Calculated properties

1. SrIr$_{2}$CuGa$_{4}$ [R-3m]: r²SCAN EFG tensor eigenvalue V$_{zz}$ for Sr 0.99 ×10²¹ V/m², EFG asymmetry parameter η at the Sr site 0.00, magnitude of the Sr quadrupole coupling constant 7.33 MHz, highest ν$_{NQR}$(Sr) 1.22 MHz, EFG tensor eigenvalue V$_{zz}$ for Cu 0.37 ×10²¹ V/m², EFG asymmetry parameter η at the Cu site 0.00
2. NaIn$_{2}$PaSe$_{4}$ [P2/m]: r2SCAN+rVV10 EFG tensor eigenvalue V$_{zz}$ for Na -0.26 ×10²¹ V/m², EFG asymmetry parameter η at the Na site 0.40, magnitude of the Na quadrupole coupling constant 0.651 MHz, highest ν$_{NQR}$(Na) 0.334 MHz
3. Y$_{2}$MgZn$_{3}$Ga$_{4}$ [P-4m2]: r²SCAN EFG tensor eigenvalue V$_{zz}$ for Y 4.34 ×10²¹ V/m², EFG asymmetry parameter η at the Y site 0.41, EFG tensor eigenvalue V$_{zz}$ for Mg -0.81 ×10²¹ V/m², EFG asymmetry parameter η at the Mg site 0.00, magnitude of the Mg quadrupole coupling constant 3.89 MHz, highest ν$_{NQR}$(Mg) 1.17 MHz
4. ZrTiSnO$_{6}$ [P4$_{2}$nm]: r²SCAN EFG tensor eigenvalue V$_{zz}$ for Zr 7.70 ×10²¹ V/m², EFG asymmetry parameter η at the Zr site 0.16, magnitude of the Zr quadrupole coupling constant 32.8 MHz, highest ν$_{NQR}$(Zr) 9.78 MHz, EFG tensor eigenvalue V$_{zz}$ for Ti 2.01 ×10²¹ V/m², EFG asymmetry parameter η at the Ti site 0.88
5. BaAg$_{3}$ [R-3m]: r²SCAN EFG tensor eigenvalue V$_{zz}$ for Ba -6.34 ×10²¹ V/m², EFG asymmetry parameter η at the Ba site 0.00, magnitude of the Ba quadrupole coupling constant 36.2 MHz, highest ν$_{NQR}$(Ba) 18.1 MHz
6. Y$_{3}$Ru$_{2}$ [P6$_{3}$/m]: r²SCAN EFG tensor eigenvalue V$_{zz}$ for Y -5.31 ×10²¹ V/m², EFG asymmetry parameter η at the Y site 0.06
7. Ta$_{2}$Ni [Fmmm]: r²SCAN EFG tensor eigenvalue V$_{zz}$ for Ta 5.80 ×10²¹ V/m², EFG asymmetry parameter η at the Ta site 0.81, magnitude of the Ta quadrupole coupling constant 444 MHz, highest ν$_{NQR}$(Ta) 88.5 MHz, EFG tensor eigenvalue V$_{zz}$ for Ni -3.17 ×10²¹ V/m², EFG asymmetry parameter η at the Ni site 0.33
8. SrMgAsBr [R-3m]: r2SCAN+rVV10 EFG tensor eigenvalue V$_{zz}$ for Sr 0.55 ×10²¹ V/m², EFG asymmetry parameter η at the Sr site 0.00, magnitude of the Sr quadrupole coupling constant 4.07 MHz, highest ν$_{NQR}$(Sr) 0.678 MHz, EFG tensor eigenvalue V$_{zz}$ for Mg 0.065 ×10²¹ V/m², EFG asymmetry parameter η at the Mg site 0.00
9. CaAgAu$_{2}$Zn$_{4}$ [R-3m]: r²SCAN EFG tensor eigenvalue V$_{zz}$ for Ca -0.57 ×10²¹ V/m², EFG asymmetry parameter η at the Ca site 0.00, magnitude of the Ca quadrupole coupling constant 0.562 MHz, highest ν$_{NQR}$(Ca) 0.120 MHz, EFG tensor eigenvalue V$_{zz}$ for Ag 0.98 ×10²¹ V/m², EFG asymmetry parameter η at the Ag site 0.00
10. Cs$_{2}$RbInSb$_{2}$ [Ibam]: r2SCAN+rVV10 EFG tensor eigenvalue V$_{zz}$ for Cs -8.25 ×10²¹ V/m², EFG asymmetry parameter η at the Cs site 0.58, magnitude of the Cs quadrupole coupling constant 0.684 MHz, highest ν$_{NQR}$(Cs) 0.141 MHz, EFG tensor eigenvalue V$_{zz}$ for Rb -6.25 ×10²¹ V/m², EFG asymmetry parameter η at the Rb site 0.56
11. C$_{4}$H$_{8}$Cl$_{2}$N$_{8}$Zn [P-1]: r2SCAN+rVV10 EFG tensor eigenvalue V$_{zz}$ for Zn 2.03 ×10²¹ V/m², EFG asymmetry parameter η at the Zn site 0.73, magnitude of the Zn quadrupole coupling constant 5.97 MHz, highest ν$_{NQR}$(Zn) 1.65 MHz
12. Li$_{2}$InBr$_{3}$ [P-4m2]: r2SCAN+rVV10 EFG tensor eigenvalue V$_{zz}$ for Li 0.01 ×10²¹ V/m², EFG asymmetry parameter η at the Li site 0.91, magnitude of the Li quadrupole coupling constant 0.0094 MHz, highest ν$_{NQR}$(Li) 0.0053 MHz, EFG tensor eigenvalue V$_{zz}$ for In 0.136 ×10²¹ V/m², EFG asymmetry parameter η at the In site 0.00
13. MgCo$_{2}$NiC [P4/mmm]: r²SCAN EFG tensor eigenvalue V$_{zz}$ for C 0.05 ×10²¹ V/m², EFG asymmetry parameter η at the C site 0.00
14. Rb2VCl4F2 [C2/m]: r2SCAN+U+rVV10 EFG tensor eigenvalue V$_{zz}$ for Rb -1.13 ×10²¹ V/m², EFG asymmetry parameter η at the Rb site 0.43, magnitude of the Rb quadrupole coupling constant 3.64 MHz, highest ν$_{NQR}$(Rb) 1.88 MHz, EFG tensor eigenvalue V$_{zz}$ for V 0.60 ×10²¹ V/m², EFG asymmetry parameter η at the V site 0.71
15. Ag$_{5}$In$_{2}$Cl$_{12}$ [C2/m]: r2SCAN+rVV10 EFG tensor eigenvalue V$_{zz}$ for In -7.00 ×10²¹ V/m², EFG asymmetry parameter η at the In site 0.23, magnitude of the In quadrupole coupling constant 131 MHz, highest ν$_{NQR}$(In) 21.7 MHz
16. TlHgUBr6 [P-31c]: r2SCAN+U EFG tensor eigenvalue V$_{zz}$ for Tl 4.43 ×10²¹ V/m², EFG asymmetry parameter η at the Tl site 0.00, EFG tensor eigenvalue V$_{zz}$ for Br 11.1 ×10²¹ V/m², EFG asymmetry parameter η at the Br site 0.65, magnitude of the Br quadrupole coupling constant 82.6 MHz, highest ν$_{NQR}$(Br) 44.1 MHz